1. amorphous InGaZnO4, In atom (with a share of the trapped electrons; neighbours O at 2.19, 2.21, 2.27 and 2.40 Å; nearest metal Zn at 3.09 Å; 2.66 Å from the defect) at interstitial H (charge -1; as a hydroxyl; nearest metals Ga at 2.3 Å, Ga at 2.4 Å, Zn at 2.4 Å, In at 2.6 Å and Zn at 2.7 Å): LAK on r2SCAN geometries (remark: such values missed their lab check, which had only other elements; a learned potential made the glass; it may ionize in a larger cell; metals trap two of the electrons, and in HSE06 such forms are almost never as stable as charge +1; includes a lasting rearrangement of the glass) ¹¹⁵In nuclear quadrupole coupling constant (C_Q) 137 MHz, quadrupole asymmetry parameter η 0.46
2. amorphous In-Ga mixed oxide with a molar In-to-Ga ratio of 3:1, In atom (bonded to 6 O; to 5 O without the defect; 3.07 Å from the defect) at an O vacancy (charge +2; the missing O was bonded to 2 In and 1 Ga; nearest metals In at 2.1 Å, Ga at 2.4 Å, In at 2.8 Å, In at 3.1 Å and In at 3.5 Å): LAK on r2SCAN geometries (remark: such values missed their lab check, which had only other elements; a learned potential made the glass; includes a lasting rearrangement of the glass) ¹¹⁵In nuclear quadrupole coupling constant (C_Q) 220 MHz
3. amorphous In-Ga-Zn-O (In:Ga:Zn = 1:1:2), In atom (bonded to 5 O; 3.27 Å from the defect) at interstitial H (charge -1; as H on metal; nearest metals Zn at 1.5 Å, In at 2.0 Å, In at 3.3 Å, Zn at 3.6 Å and In at 3.7 Å): HSE06 on r2SCAN geometries (remark: such values missed their lab check, which had only other elements; a learned potential made the glass; usually not the lowest form at this charge; includes a lasting rearrangement of the glass; the sign means little, as η is near 1) ¹¹⁵In nuclear quadrupole coupling constant (C_Q) 130 MHz
4. amorphous In-Ga-Zn-O (In:Ga:Zn = 1:1:4), In atom (bonded to 6 O at 2.11 to 2.59 Å), defect-free, quenched sample 2: LAK on r2SCAN geometries (remark: such values missed their lab check, which had only other elements; a learned potential made the glass) ¹¹⁵In nuclear quadrupole coupling constant (C_Q) 231 MHz
5. amorphous In-Ga-Zn-O (In:Ga:Zn = 10:1:1), In atom (bonded to 5 O at 2.04 to 2.18 Å), defect-free, quenched sample 3: DFT (r2SCAN) (remark: such values missed their lab check, which had only other elements; a learned potential made the glass) ¹¹⁵In nuclear quadrupole coupling constant (C_Q) 238 MHz, quadrupole asymmetry parameter η 0.57
6. amorphous In-Ga-Zn oxide (In:Ga:Zn = 4:1:1), In atom (bonded to 5 O and 1 H; to 5 O without the defect; 2.11 Å from the defect) at an O vacancy holding two H (charge +2; as one H on metal and a hydroxyl; the missing O was bonded to 3 In and 1 Zn; nearest metals Zn at 1.9 Å, In at 2.1 Å, In at 2.2 Å, In at 2.4 Å and In at 3.6 Å): HSE06 on r2SCAN geometries (remark: such values missed their lab check, which had only other elements; a learned potential made the glass) ¹¹⁵In nuclear quadrupole coupling constant (C_Q) 228 MHz
7. amorphous In-Ga mixed oxide with a molar In-to-Ga ratio of 1:2, In atom (bonded to 6 O; to 5 O without the defect; 3.75 Å from the defect) at interstitial H (charge -1; as H on metal; nearest metals In at 1.8 Å, Ga at 1.9 Å, Ga at 3.2 Å, In at 3.3 Å and Ga at 3.7 Å): LAK on r2SCAN geometries (remark: such values missed their lab check, which had only other elements; a learned potential made the glass; usually not the lowest form at this charge) ¹¹⁵In nuclear quadrupole coupling constant (C_Q) 326 MHz
8. a-In<sub>2</sub>O<sub>3</sub>, In atom (bonded to 6 O at 2.10 to 2.28 Å), defect-free, quenched sample 3: LAK on r2SCAN geometries (remark: such values missed their lab check, which had only other elements; a learned potential made the glass) ¹¹⁵In nuclear quadrupole coupling constant (C_Q) -137 MHz
9. amorphous In-Ga-Zn oxide (In:Ga:Zn = 3:1:1), In atom (bonded to 6 O at 2.09 to 2.50 Å), defect-free, quenched sample 4: DFT (r2SCAN) (remark: such values missed their lab check, which had only other elements; a learned potential made the glass; the sign means little, as η is near 1) ¹¹⁵In nuclear quadrupole coupling constant (C_Q) 187 MHz, quadrupole asymmetry parameter η 0.92
10. amorphous In-Zn mixed oxide with a molar In-to-Zn ratio of 1:2, In atom (bonded to 5 O; 3.93 Å from the defect) at interstitial H (charge -1; as H on metal; nearest metals Zn at 1.6 Å, In at 1.9 Å, Zn at 2.7 Å, Zn at 2.8 Å and Zn at 2.8 Å): LAK on r2SCAN geometries (remark: such values missed their lab check, which had only other elements; a learned potential made the glass; the structure isn't a minimum in HSE06; usually not the lowest form at this charge; the sign means little, as η is near 1) ¹¹⁵In nuclear quadrupole coupling constant (C_Q) -138 MHz
11. amorphous In-Ga-Zn-O (In:Ga:Zn = 5:1:3), In atom (with a share of the trapped electrons; neighbours O at 2.17, 2.23, 2.24 and 2.25 Å; nearest metal Zn at 2.64 Å; 3.34 Å from the defect) at interstitial H (charge -1; as a hydroxyl; nearest metals Zn at 2.4 Å, Zn at 2.5 Å, In at 2.5 Å, In at 2.9 Å and In at 3.3 Å): DFT (r2SCAN) (remark: such values missed their lab check, which had only other elements; a learned potential made the glass; it may ionize in a larger cell; metals trap two of the electrons, and in HSE06 such forms are almost never as stable as charge +1; includes a lasting rearrangement of the glass) ¹¹⁵In nuclear quadrupole coupling constant (C_Q) 144 MHz, quadrupole asymmetry parameter η 0.61
12. amorphous In-Ga mixed oxide with a molar In-to-Ga ratio of 2:1, In atom (bonded to 5 O; to 6 O without the defect; 3.67 Å from the defect) at an O vacancy (charge +2; the missing O was bonded to 1 In and 2 Ga; nearest metals Ga at 2.1 Å, In at 2.4 Å, Ga at 2.6 Å, In at 3.3 Å and In at 3.3 Å): DFT (r2SCAN) (remark: such values missed their lab check, which had only other elements; a learned potential made the glass) ¹¹⁵In nuclear quadrupole coupling constant (C_Q) 303 MHz, quadrupole asymmetry parameter η 0.69